ωB97M-V/SMD//B3LYP-D4 predicts that the first transition state in the aqueous cleavage of the Si-N bond of Si(CH3)(NH2)2-NHSiH3 (a cluster model of SiCN) by water (3 further explicit waters, in pure water, associative path; at this point: Si-O forms) has a Si-N Wiberg bond order (bond to the leaving group) of 0.80, an IAO net charge q(Si) of the central atom of 1.65 e, a leaving-nitrogen IAO charge of -1.18 e and a Si-O Wiberg bond order (forming bond) of 0.17. ωB97M-V/SMD//B3LYP-D4 predicts that the first intermediate in the aqueous cleavage of the Si-N bond of Si(NH2)3-NHSi(CH3)3 (a cluster model of SiCN) by HF with H3O⁺ (3 further explicit waters, etchant at 1 mol/L, its parts already together, associative path; at this point: adduct) has a Si-N Wiberg bond order (bond to the leaving group) of 0.74, an IAO net charge q(Si) of the central atom of 1.79 e, a leaving-nitrogen IAO charge of -1.16 e and a Si–F Wiberg index for the newly created bond of 0.58. ωB97M-V/SMD//B3LYP-D4 predicts that the second transition state in the aqueous cleavage of the Si-N bond of Si(NHSiH3)2F-NHSiH3 (a cluster model of silicon nitride) by water (helped by NH4⁺) (3 further explicit waters, etchant at 1 mol/L, associative path; at this point: H transfer) has a Si-N Wiberg bond order (bond to the leaving group) of 0.58, an IAO net charge q(Si) of the central atom of 1.79 e and a leaving-nitrogen IAO charge of -1.03 e. ωB97M-V/SMD//B3LYP-D4 gives the fifth intermediate in the aqueous cleavage of the Si-N bond of Si(NH2)2-NH in the ring Si(NH2)2NH(SiH2NH) (a cluster model of silicon nitride) by water (helped by H3PO4) (3 further explicit waters, etchant at 1 mol/L, associative path; at this point: adduct) a Si-N Wiberg bond order (bond to the leaving group) of 0.40, an IAO net charge q(Si) of the central atom of 1.76 e, a leaving-nitrogen IAO charge of -0.96 e and a Si–O Wiberg index for the newly created bond of 0.81. ωB97M-V/SMD//B3LYP-D4 gives the sixth intermediate in the aqueous cleavage of the Si-N bond of Si(NH2)2F-NHSiH3 (a cluster model of silicon nitride) by F⁻ (6 further explicit waters, etchant at 1 mol/L, associative path; at this point: adduct) a Si-N Wiberg bond order (bond to the leaving group) of 0.60, an IAO net charge q(Si) of the central atom of 1.80 e, a leaving-nitrogen IAO charge of -1.17 e and a Si–O Wiberg index for the newly created bond of 0.73. ωB97M-V/SMD//B3LYP-D4 predicts that the sixth intermediate in the aqueous cleavage of the Si-N bond of Si(NH2)2F-NHSiH3 (a cluster model of silicon nitride) by HF (6 further explicit waters, etchant at 1 mol/L, associative path; at this point: adduct) has a Si-N Wiberg bond order (bond to the leaving group) of 0.42, an IAO net charge q(Si) of the central atom of 1.83 e, a leaving-nitrogen IAO charge of -0.92 e and a Si–O Wiberg index for the newly created bond of 0.60. ωB97M-V/SMD//B3LYP-D4 predicts that the fifth transition state in the aqueous cleavage of the Si-N bond of Si(NH2)3-N(SiH3)2 (a cluster model of silicon nitride) by water (helped by NH3) (3 further explicit waters, etchant at 1 mol/L, associative path; at this point: Si-N breaks) has a Si-N Wiberg bond order (bond to the leaving group) of 0.23, an IAO net charge q(Si) of the central atom of 1.72 e and a leaving-nitrogen IAO charge of -1.15 e. ωB97M-V/SMD//B3LYP-D4 predicts that the third transition state in the aqueous cleavage of the Si-N bond of Si(NH2)3-NHCH3 (a cluster model of SiCN) by F⁻ (3 further explicit waters, etchant at 1 mol/L, associative path; at this point: Si-N breaks) has a Si-N Wiberg bond order (bond to the leaving group) of 0.06, an IAO net charge q(Si) of the central atom of 1.84 e and a leaving-nitrogen IAO charge of -0.69 e. ωB97M-V/SMD//B3LYP-D4 gives the transition state of the first step of aqueous silicon–nitrogen bond cleavage by H3PO4 in the silicon nitride model compound Si(NHSiH3)2(OH)–NHSiH3 (3 further explicit waters, etchant at 1 mol/L, associative path; at this point: Si-O forms) (remark: the vibrations don't confirm a saddle) a Si-N Wiberg bond order (bond to the leaving group) of 0.82, an IAO net charge q(Si) of the central atom of 1.79 e, a leaving-nitrogen IAO charge of -1.18 e and a Si-O Wiberg bond order (forming bond) of 0.10. ωB97M-V/SMD//B3LYP-D4 gives the fourth transition state in the aqueous cleavage of the Si-N bond of Si(NH2)3-NH2 (a cluster model of silicon nitride) by H3PO4 (3 further explicit waters, etchant at 1 mol/L, associative path; at this point: Si-N breaks) a Si-N Wiberg bond order (bond to the leaving group) of 0.08, an IAO net charge q(Si) of the central atom of 1.77 e and a leaving-nitrogen IAO charge of -0.85 e. ωB97M-V/SMD//B3LYP-D4 predicts that the first intermediate in the aqueous cleavage of the Si-N bond of SiF3-NHSiH3 (a cluster model of silicon nitride) by water (helped by F⁻) (3 further explicit waters, etchant at 1 mol/L, associative path; at this point: adduct) has a Si-N Wiberg bond order (bond to the leaving group) of 0.75, an IAO net charge q(Si) of the central atom of 2.00 e and a leaving-nitrogen IAO charge of -1.19 e. ωB97M-V/SMD//B3LYP-D4 gives the second transition state for Si-N bond cleavage in the silicon nitride cluster model Si(NH2)3-N(SiH3)2 by H2SO4 in water (3 further explicit waters, etchant at 1 mol/L, its parts already together, associative path; at this point: H transfer) a Si-N Wiberg bond order (bond to the leaving group) of 0.74, an IAO net charge q(Si) of the central atom of 1.72 e and a leaving-nitrogen IAO charge of -1.33 e. ωB97M-V/SMD//B3LYP-D4 predicts that the fourth transition state in the aqueous cleavage of the Si-N bond of SiF3-NHSiH3 (a cluster model of silicon nitride) by H2F3⁻ (3 further explicit waters, etchant at 1 mol/L, associative path; at this point: H transfer) has a Si-N Wiberg bond order (bond to the leaving group) of 0.42, an IAO net charge q(Si) of the central atom of 1.97 e and a leaving-nitrogen IAO charge of -0.95 e. ωB97M-V/SMD//B3LYP-D4 predicts that the first transition state in the aqueous cleavage of the Si-N bond of SiF3-N(SiH3)2 (a cluster model of silicon nitride) by water (helped by HF) (3 further explicit waters, etchant at 1 mol/L, associative path; at this point: Si-F forms and H transfer) has a Si-N Wiberg bond order (bond to the leaving group) of 0.82, an IAO net charge q(Si) of the central atom of 2.04 e, a leaving-nitrogen IAO charge of -1.35 e and a Si-F Wiberg bond order (forming bond) of 0.11. ωB97M-V/SMD//B3LYP-D4 gives the second intermediate in the aqueous cleavage of the Si-N bond of Si(NH2)2F-NH2 (a cluster model of silicon nitride) by acid hydrolysis with H3O⁺ (3 further explicit waters, etchant at 1 mol/L, associative path; at this point: adduct) a Si-N Wiberg bond order (bond to the leaving group) of 0.45, an IAO net charge q(Si) of the central atom of 1.82 e, a leaving-nitrogen IAO charge of -0.77 e and a Si–O Wiberg index for the newly created bond of 0.45. ωB97M-V/SMD//B3LYP-D4 gives the first transition state in the aqueous cleavage of the Si-N bond of Si(NH2)2(OH)-N(SiH3)2 (a cluster model of silicon nitride) by water (helped by H3PO4) (3 further explicit waters, etchant at 1 mol/L, associative path; at this point: Si-O forms) a Si-N Wiberg bond order (bond to the leaving group) of 0.76, an IAO net charge q(Si) of the central atom of 1.79 e, a leaving-nitrogen IAO charge of -1.33 e and a Si-O Wiberg bond order (forming bond) of 0.12. ωB97M-V/SMD//B3LYP-D4 predicts that the fifth intermediate in the aqueous cleavage of the Si-N bond of Si(NH2)3-NH2 (a cluster model of silicon nitride) by HF with H3O⁺ (3 further explicit waters, etchant at 1 mol/L, its parts already together, associative path; at this point: adduct) has a Si-N Wiberg bond order (bond to the leaving group) of 0.67, an IAO net charge q(Si) of the central atom of 1.79 e and a leaving-nitrogen IAO charge of -1.00 e. ωB97M-V/SMD//B3LYP-D4 predicts that the second transition state in the aqueous cleavage of the Si-N bond of Si(OH)3-NH2 (a cluster model of silicon nitride) by water (6 further explicit waters, in pure water, associative path; at this point: H transfer) has a Si-N Wiberg bond order (bond to the leaving group) of 0.44, an IAO net charge q(Si) of the central atom of 1.85 e and a leaving-nitrogen IAO charge of -0.76 e. ωB97M-V/SMD//B3LYP-D4 predicts that aqueous Si(NHSiH3)(OH)2-NHSiH3 (before any attack on the bond shown by the dash) has a Si-N Wiberg bond order (bond to the leaving group) of 0.78, an IAO net charge q(Si) of the central atom of 1.86 e, a leaving-nitrogen IAO charge of -1.21 e, an E_HOMO of -9.760 eV and a lowest unoccupied molecular orbital (LUMO) energy (state may be diffuse) of 0.717 eV. ωB97M-V/SMD//B3LYP-D4 gives the intermediate in the aqueous cleavage of the Si-N bond of Si(OH)3-NH2 (a cluster model of silicon nitride) by acetic acid (3 further explicit waters, etchant at 1 mol/L, associative path; at this point: adduct) a Si-N Wiberg bond order (bond to the leaving group) of 0.43, an IAO net charge q(Si) of the central atom of 1.85 e and a leaving-nitrogen IAO charge of -0.77 e. ωB97M-V/SMD//B3LYP-D4 gives the third intermediate in the aqueous cleavage of the Si-N bond of SiH(NH2)2-NHSiH3 (a cluster model of hydrogen-rich nitride or polysilazane) by HF (3 further explicit waters, etchant at 1 mol/L, associative path; at this point: adduct) a Si-N Wiberg bond order (bond to the leaving group) of 0.61, an IAO net charge q(Si) of the central atom of 1.56 e and a leaving-nitrogen IAO charge of -1.17 e. ωB97M-V/SMD//B3LYP-D4 gives the second intermediate in the aqueous cleavage of the Si-N bond of Si(NH2)3-N(CH3)SiH3 (a cluster model of SiCN) by HF with H3O⁺ (3 further explicit waters, etchant at 1 mol/L, its parts already together, associative path; at this point: adduct) a Si-N Wiberg bond order (bond to the leaving group) of 0.68, an IAO net charge q(Si) of the central atom of 1.75 e and a leaving-nitrogen IAO charge of -1.02 e. ωB97M-V/SMD//B3LYP-D4 gives the second intermediate in the aqueous cleavage of the Si-N bond of Si(NH2)3-NHSi(NH2)3 (a cluster model of silicon nitride) by acid hydrolysis with H3O⁺ (3 further explicit waters, etchant at 1 mol/L, associative path; at this point: adduct) a Si-N Wiberg bond order (bond to the leaving group) of 0.70, an IAO net charge q(Si) of the central atom of 1.73 e, a leaving-nitrogen IAO charge of -1.18 e and a Si–O Wiberg index for the newly created bond of 0.60. ωB97M-V/SMD//B3LYP-D4 predicts that the intermediate in the aqueous cleavage of the Si-N bond of Si(OSiH3)3-NHSiH3 (a cluster model of silicon oxynitride) by HF with H3O⁺ (3 further explicit waters, etchant at 1 mol/L, its parts already together, associative path; at this point: adduct) has a Si-N Wiberg bond order (bond to the leaving group) of 0.44, an IAO net charge q(Si) of the central atom of 1.88 e, a leaving-nitrogen IAO charge of -0.92 e and a Si–F Wiberg index for the newly created bond of 0.49. ωB97M-V/SMD//B3LYP-D4 gives the fifth transition state in the aqueous cleavage of the Si-N bond of Si(NH2)3-NHSi(NH2)3 (a cluster model of silicon nitride) by HF with H3O⁺ (3 further explicit waters, etchant at 1 mol/L, its parts already together, associative path; at this point: H transfer) a Si-N Wiberg bond order (bond to the leaving group) of 0.62, an IAO net charge q(Si) of the central atom of 1.77 e and a leaving-nitrogen IAO charge of -1.19 e. ωB97M-V/SMD//B3LYP-D4 gives the second intermediate in the H3PO4-assisted hydrolysis of the Si–N bond of Si(NHSiH3)2(NH2)-NH2 (silicon nitride cluster model) in aqueous solution (3 further explicit waters, etchant at 1 mol/L, associative path; at this point: adduct) a Si-N Wiberg bond order (bond to the leaving group) of 0.46, an IAO net charge q(Si) of the central atom of 1.74 e, a leaving-nitrogen IAO charge of -0.77 e and a Si–O Wiberg index for the newly created bond of 0.63. ωB97M-V/SMD//B3LYP-D4 predicts that the transition state of the first step of aqueous silicon–nitrogen bond cleavage by HF in the silicon nitride model compound Si(OH)3–NH2 (3 further explicit waters, etchant at 1 mol/L, associative path; at this point: Si-F forms) has a Si-N Wiberg bond order (bond to the leaving group) of 0.51, an IAO net charge q(Si) of the central atom of 1.90 e, a leaving-nitrogen IAO charge of -0.78 e and a Si-F Wiberg bond order (forming bond) of 0.15. ωB97M-V/SMD//B3LYP-D4 predicts that the second transition state in the aqueous cleavage of the Si-N bond of Si(OH)3-N(SiH3)2 (a cluster model of silicon nitride) by HF with acetic acid (3 further explicit waters, etchant at 1 mol/L, its parts already together, associative path; at this point: 2 H transfers) has a Si-N Wiberg bond order (bond to the leaving group) of 0.53, an IAO net charge q(Si) of the central atom of 1.85 e and a leaving-nitrogen IAO charge of -1.29 e. ωB97M-V/SMD//B3LYP-D4 predicts that the first intermediate in the aqueous cleavage of the Si-N bond of Si(OH)2F-NHSiH3 (a cluster model of silicon nitride) by acid hydrolysis with H3O⁺ (3 further explicit waters, etchant at 1 mol/L, associative path; at this point: adduct) has a Si-N Wiberg bond order (bond to the leaving group) of 0.46, an IAO net charge q(Si) of the central atom of 1.92 e and a leaving-nitrogen IAO charge of -0.94 e. ωB97M-V/SMD//B3LYP-D4 predicts that the first intermediate in the aqueous cleavage of the Si-N bond of Si(SiH3)(NH2)2-NHSiH3 (a cluster model of silicon-rich nitride) by F⁻ (3 further explicit waters, etchant at 1 mol/L, associative path; at this point: adduct) has a Si-N Wiberg bond order (bond to the leaving group) of 0.74, an IAO net charge q(Si) of the central atom of 1.47 e, a leaving-nitrogen IAO charge of -1.17 e and a Si–F Wiberg index for the newly created bond of 0.36. ωB97M-V/SMD//B3LYP-D4 gives the fourth intermediate in the aqueous cleavage of the Si-N bond of Si(NH2)2F-NHSiH3 (a cluster model of silicon nitride) by HF with H3PO4 (3 further explicit waters, etchant at 1 mol/L, its parts already together, associative path; at this point: adduct) a Si-N Wiberg bond order (bond to the leaving group) of 0.48, an IAO net charge q(Si) of the central atom of 1.86 e, a leaving-nitrogen IAO charge of -0.95 e and a Si–O Wiberg index for the newly created bond of 0.57. ωB97M-V/SMD//B3LYP-D4 predicts that the first transition state in the aqueous cleavage of the Si-N bond of Si(OH)3-NHSiH3 (a cluster model of silicon nitride) by water (helped by H2PO4⁻) (3 further explicit waters, etchant at 1 mol/L, associative path; at this point: Si-O forms) has a Si-N Wiberg bond order (bond to the leaving group) of 0.47, an IAO net charge q(Si) of the central atom of 1.87 e, a leaving-nitrogen IAO charge of -0.95 e and a Si-O Wiberg bond order (forming bond) of 0.23.